DFT results

Crystal & Space group & Method & Bulk modulus [GPa] \\
\hline
YScInAl & P4mm, tetragonal & DFT (PBEsol) & 71 \\
Pt3Sn4 & C2/m, monoclinic & DFT (PBEsol) & 119 \\
W2TaB2 & P4/mbm, tetragonal & SevenNet-0 (machine-learned potential) & 298 \\
Pt4Cu & I4/m, tetragonal & MACE-MPA-0 (machine-learned potential) & 227 \\
ZnAlPSe & R3m, rhombohedral & DFT (PBEsol) & 76 \\
V5Os & Cmmm & DFT (PBEsol) & 240 \\
Be2Ge2P3Sb & C2 & hybrid DFT (HSE06) & 82 \\
HfNb2CN2 & I4mm, tetragonal & DFT (PBEsol) & 297 \\